| formula | case | theory | remark | result |
|---|---|---|---|---|
| amorphous InZnO_x (In/Zn = 1/1) | Zn atom (bonded to 5 O at 1.96 to 2.25 Å), defect-free, quenched sample 3 | DFT (r2SCAN) | such values missed their lab check; a learned potential made the glass | ⁶⁷Zn quadrupole coupling constant (C_Q) -17.1 MHz; electric field gradient asymmetry parameter 0.68 |
| amorphous InGaZnO₄ generated with a cooling rate of 270 K/ps | Zn atom (bonded to 5 O at 1.94 to 2.37 Å), defect-free, quenched sample 4 | HSE06 on r2SCAN geometries | such values missed their lab check; a learned potential made the glass | ⁶⁷Zn quadrupole coupling constant (C_Q) 34.2 MHz |
| amorphous InZnO_x (In/Zn = 5/1) | Zn atom (bonded to 5 O at 2.04 to 2.46 Å), defect-free, quenched sample 2 | DFT (r2SCAN) | such values missed their lab check; a learned potential made the glass | ⁶⁷Zn quadrupole coupling constant (C_Q) 19.1 MHz; electric field gradient asymmetry parameter 0.67 |
| amorphous In-Ga-Zn-O (In:Ga:Zn = 1:1:4) | Zn atom (bonded to 4 O at 1.95 to 2.04 Å), defect-free, quenched sample 3 | DFT (r2SCAN) | such values missed their lab check; a learned potential made the glass | ⁶⁷Zn quadrupole coupling constant (C_Q) -17.1 MHz; electric field gradient asymmetry parameter 0.55 |
| amorphous In-Ga-Zn-O (In:Ga:Zn = 2:1:1) | Zn atom (bonded to 3 O; to 4 O without the defect; 2.94 Å from the defect) at interstitial H (charge -1; as a hydroxyl; nearest metals Ga at 2.4 Å, In at 2.7 Å, In at 2.9 Å, Zn at 2.9 Å and In at 3.1 Å) | LAK on r2SCAN geometries | such values missed their lab check; a learned potential made the glass; the structure isn't a minimum in HSE06; it may ionize in a larger cell; metals trap two of the electrons, and in HSE06 such forms are almost never as stable as charge +1; includes a lasting rearrangement of the glass; the sign means little, as η is near 1 | ⁶⁷Zn quadrupole coupling constant (C_Q) 14.4 MHz |
| amorphous GaZnO_x (Ga/Zn = 1/1) | Zn atom (bonded to 4 O at 1.87 to 2.02 Å), defect-free, quenched sample 1 | HSE06 on r2SCAN geometries | such values missed their lab check; a learned potential made the glass | ⁶⁷Zn quadrupole coupling constant (C_Q) -18.8 MHz |
| amorphous In-Ga-Zn-O (In:Ga:Zn = 3:1:2) | Zn atom (bonded to 4 O at 1.90 to 2.05 Å) (the lower in coupling of 2 such), defect-free, quenched sample 4 | DFT (r2SCAN) | such values missed their lab check; a learned potential made the glass; the sign means little, as η is near 1 | ⁶⁷Zn quadrupole coupling constant (C_Q) -19.2 MHz; electric field gradient asymmetry parameter 0.95 |
| amorphous InZnO_x (In/Zn = 1/3) | Zn atom (bonded to 5 O; to 4 O without the defect; 3.38 Å from the defect) at an O vacancy (charge +2; the missing O was bonded to 1 In and 3 Zn; nearest metals Zn at 2.0 Å, Zn at 2.3 Å, In at 2.6 Å, Zn at 2.7 Å and Zn at 3.3 Å) | DFT (r2SCAN) | such values missed their lab check; a learned potential made the glass | ⁶⁷Zn quadrupole coupling constant (C_Q) 18.8 MHz; electric field gradient asymmetry parameter 0.24 |
| amorphous In-Ga-Zn-O (In:Ga:Zn = 1:3:2) | Zn atom (neighbours O at 1.92, 1.95, 1.98 and 2.01 Å; nearest metal Ga at 3.01 Å; 3.26 Å from the defect) at an O vacancy (charge +2; the missing O was bonded to 1 In, 1 Ga and 1 Zn; nearest metals Zn at 2.4 Å, In at 2.5 Å, Ga at 2.8 Å, Zn at 3.1 Å and Zn at 3.3 Å) | LAK on r2SCAN geometries | such values missed their lab check; a learned potential made the glass | ⁶⁷Zn quadrupole coupling constant (C_Q) 16.9 MHz; electric field gradient asymmetry parameter 0.83 |
| amorphous In-Ga-Zn-O (In:Ga:Zn = 5:1:3) | Zn atom (bonded to 4 O; 2.74 Å from the defect) at an O vacancy (charge 0; the missing O was bonded to 2 In and 2 Zn; nearest metals Zn at 1.7 Å, Zn at 1.8 Å, In at 2.4 Å, In at 2.7 Å and Zn at 2.7 Å) | LAK on r2SCAN geometries | such values missed their lab check; a learned potential made the glass | ⁶⁷Zn quadrupole coupling constant (C_Q) 25.1 MHz |
| amorphous In-Ga-Zn-O (In:Ga:Zn = 1:3:6) | Zn atom (bonded to 4 O; 3.69 Å from the defect) at an O vacancy holding two H (charge +2; as one H on metal and a hydroxyl; the missing O was bonded to 1 In, 1 Ga and 2 Zn; nearest metals Ga at 1.9 Å, Zn at 2.0 Å, Zn at 2.2 Å, In at 3.1 Å and Ga at 3.5 Å) | LAK on r2SCAN geometries | such values missed their lab check; a learned potential made the glass | ⁶⁷Zn quadrupole coupling constant (C_Q) 18.5 MHz |